Task: estimate the r2SCAN ΔSCF on r2SCAN+rVV10 geometries result for a C atom (bonded to 3 H and C) of intact adsorbed EtOH on fluorinated w-ZnO(10-10), 11.9 F nm⁻² (adsorption density 0.75 nm⁻²) (remark: not checked against measurements; the surface is metastable, as it has a lower form).
Answer: core-level C 1s binding-energy shift (relative to C bonded to 3 H and C in gaseous EtOH) 0.09 eV, initial-state part of the C 1s shift (relative to C bonded to 3 H and C in gaseous EtOH) 1.15 eV and final-state (screening) part of the C 1s shift (relative to C bonded to 3 H and C in gaseous EtOH) -1.06 eV

Q: What does HSE06 ΔSCF on r2SCAN+rVV10 geometries give for a C atom (bonded to 3 H and C) of intact adsorbed Si(nPr)Cl3 on hydroxylated anatase TiO2(001) at a terminal OH coverage of 4.7 nm⁻² (adsorption density 0.78 nm⁻²) (remark: not checked against measurements; the real surface's full reconstruction is left out)?
A: The core-level C 1s binding-energy shift (relative to C bonded to 3 H and C in gaseous Si(nPr)Cl3) is -0.95 eV.

Task: estimate the HSE06 ΔSCF on r2SCAN+rVV10 geometries result for a C atom (in C2H3O2; bonded to 3 H and C) of the adsorbed product of the step OH* + AcOH → OAc* + H2O on hydroxylated hexagonal La2O3(0001), with 10.0 OH per nm² (coverage 0.83 per nm²) (remark: not checked against measurements; one of several forms of this termination; the surface is metastable, as it has a lower form; the product may have lower forms; a little less sure, as it converged slowly).
Answer: core-level C 1s binding-energy shift (relative to C bonded to 3 H and C in gaseous AcOH) -1.77 eV

Q: What does r2SCAN ΔSCF on r2SCAN+rVV10 geometries give for a C atom (bonded to 2 C and N) of intact adsorbed aniline on hydroxylated monoclinic HfO2(001) surface (7.6 bridging OH/nm²) (adsorption density 0.95 nm⁻²) (remark: not checked against measurements)?
A: The core-level C 1s binding-energy shift (relative to C bonded to N and 2 C in gaseous aniline) is -0.23 eV, the initial-state part of the C 1s shift (relative to C bonded to N and 2 C in gaseous aniline) is 0.87 eV and the final-state (screening) part of the C 1s shift (relative to C bonded to N and 2 C in gaseous aniline) is -1.10 eV.

Task: estimate the HSE06 ΔSCF on r2SCAN+rVV10 geometries result for a C atom (bonded to O and Mo, and to N of the surface; one of 2 alike) of intact adsorbed Mo(CO)6 on pristine β-Si3N4(0001) (adsorption density 0.67 nm⁻²) (remark: not checked against measurements; the surface is metastable, as it has a lower form; at best metastable, as a reacted form is lower; less sure, as electrons probably drifted into a level that the hole pulls down).
Answer: core-level C 1s binding-energy shift (relative to C bonded to O and Mo in gaseous hexacarbonylmolybdenum) -0.95 eV

Task: estimate the RPBE ΔSCF on r2SCAN+rVV10 geometries result for a C atom (bonded to 3 H and N; C-N 1.36 Å; one of 2 alike) of intact adsorbed HfCp(NMe2)3 on Ir(111), with a quarter layer of O in fcc hollows (2×2) (coverage 0.98 per nm²) (remark: not checked against measurements).
Answer: core-level C 1s binding-energy shift (relative to C bonded to 3 H and N in gaseous HfCp(NMe2)3, after adding the adsorbate-free surface's work function) -0.51 eV

Task: estimate the PBEsol ΔSCF on r2SCAN+rVV10 geometries result for a C atom (in a molecule with no bond to the surface; bonded to H, 2 C and Co; one of 5 alike) of intact adsorbed CoCp(CO)2 on amorphous SiO2 surface with OH at an areal density of 4.1 nm⁻² (adsorption density 0.69 nm⁻²) (remark: not checked against measurements; one small patch, and a learned potential made the glass; the surface is metastable, as it has a lower form).
Answer: core-level C 1s binding-energy shift (relative to C bonded to H, 2 C and Co in gaseous CoCp(CO)2) -0.65 eV

Q: What does HSE06 ΔSCF on r2SCAN+rVV10 geometries give for a C atom (in C5CrO5; bonded to O and Cr; one of 5 alike) of the adsorbed product of the step Cr(CO)6 → Cr(CO)5* + CO on (0001)-oriented α-Al2O3 with its surface hydroxylated to 15.3 bridging OH per nm² (adsorption density 0.73 nm⁻²) (remark: not checked against measurements; the product may have lower forms; less sure, as electrons probably drifted into a level that the hole pulls down)?
A: The core-level C 1s binding-energy shift (relative to C bonded to O and Cr in gaseous Cr(CO)6) is -2.09 eV.

Task: estimate the RPBE ΔSCF on r2SCAN+rVV10 geometries result for a C atom (bonded to O and Ru, and to Cu of the surface; one of 2 alike) of intact adsorbed RuCpEt(CO)2 on bare Cu(111) surface (adsorption density 1.14 nm⁻²) (remark: not checked against measurements).
Answer: core-level C 1s binding-energy shift (relative to C bonded to O and Ru in gaseous RuCpEt(CO)2, after adding the adsorbate-free surface's work function) -1.95 eV

Q: What does r2SCAN ΔSCF on r2SCAN+rVV10 geometries give for a C atom (bonded to 3 H and C; one of 3 alike) of intact adsorbed GaEt3 on GaAs(110) (clean surface) (adsorption density 0.74 nm⁻²) (remark: not checked against measurements; at best metastable, as a reacted form is lower)?
A: The core-level C 1s binding-energy shift (relative to C bonded to 3 H and C in gaseous GaEt3) is -1.20 eV, the initial-state part of the C 1s shift (relative to C bonded to 3 H and C in gaseous GaEt3) is 0.63 eV and the final-state (screening) part of the C 1s shift (relative to C bonded to 3 H and C in gaseous GaEt3) is -1.83 eV.

Q: What does PBEsol ΔSCF on r2SCAN+rVV10 geometries give for a C atom (bonded to 3 H and Al; one of 2 alike) of intact adsorbed AlHMe2 on bare NiSi(010), in the setting Pnma, whose b is the shortest axis (coverage 0.89 per nm²) (remark: not checked against measurements; the thin slab distorts; the surface is metastable, as it has a lower form; partly dissociated, with a bond stretched by over 18%; at best metastable, as a reacted form is lower)?
A: The core-level C 1s binding-energy shift (relative to C bonded to 3 H and Al in gaseous AlHMe2, after adding the adsorbate-free surface's work function) is -1.74 eV.

Task: estimate the RPBE ΔSCF on r2SCAN+rVV10 geometries result for a C atom (bonded to 3 H and C; one of 2 alike) of intact adsorbed Hf(MeCp)2Me(OMe) on bare Mo(110) surface (adsorption density 0.65 nm⁻²) (remark: not checked against measurements; partly dissociated, with a bond stretched by over 18%; at best metastable, as a reacted form is lower).
Answer: core-level C 1s binding-energy shift (relative to C bonded to 3 H and C in gaseous Hf(MeCp)2Me(OMe), after adding the adsorbate-free surface's work function) -0.92 eV

Task: estimate the HSE06 ΔSCF on r2SCAN+rVV10 geometries result for a C atom (bonded to 3 C and Ru) of intact adsorbed Ru(EtCp)2 on clean, dimerized Si0.5Ge0.5(100) with p(2x2) dimer buckling (adsorption density 0.82 nm⁻²) (remark: not checked against measurements; one random arrangement of the alloy; partly dissociated, with a bond stretched by over 18%; less sure, as electrons probably drifted into a level that the hole pulls down).
Answer: core-level C 1s binding-energy shift (relative to C bonded to 3 C and Ru in gaseous Ru(EtCp)2) 0.08 eV

Task: estimate the r2SCAN ΔSCF on r2SCAN+rVV10 geometries result for a C atom (in C4H10AlO; bonded to 3 H and C; one of 2 alike) of reacted AlMe2(OiPr) (split into C4H10AlClO (with Cl from the slab, with no bond to the surface) and CH3 (on Si)) on fully Cl-covered Si(111) (one terminal Cl per top Si) (adsorption density 0.87 nm⁻²) (remark: not checked against measurements; other products may be lower).
Answer: core-level C 1s binding-energy shift (relative to C bonded to 3 H and C in gaseous AlMe2(OiPr)) -0.73 eV, initial-state part of the C 1s shift (relative to C bonded to 3 H and C in gaseous AlMe2(OiPr)) 0.26 eV and final-state (screening) part of the C 1s shift (relative to C bonded to 3 H and C in gaseous AlMe2(OiPr)) -0.99 eV

Task: estimate the r2SCAN ΔSCF on r2SCAN+rVV10 geometries result for a C atom (in C4H8O; bonded to 2 H and 2 C; one of 2 alike) of reacted butanal (turned into C4H9O2 (with OH from the slab, on Ti)) on (111) face of TiN with a full O adlayer, one-third H-capped, occupying the positions of the missing next N layer (adsorption density 1.08 nm⁻²) (remark: not checked against measurements; an idealized termination; other products may be lower; the hole is probably overscreened in this small cell).
Answer: core-level C 1s binding-energy shift (relative to C bonded to 2 H and 2 C in gaseous butanal, a mean over 2 such atoms, after adding the adsorbate-free surface's work function) -2.50 eV and final-state (screening) part of the C 1s shift (relative to C bonded to 2 H and 2 C in gaseous butanal, a mean over 2 such atoms, after adding the adsorbate-free surface's work function) -1.48 eV

Task: estimate the all-electron r2SCAN ΔSCF on r2SCAN+rVV10 geometries result for a C atom (bonded to 3 H and B; one of 3 alike) of gaseous trimethylborane (BMe3) (isolated molecular species).
Answer: core-level C 1s binding-energy shift (relative to C bonded to 4 H in gaseous CH4) -0.96 eV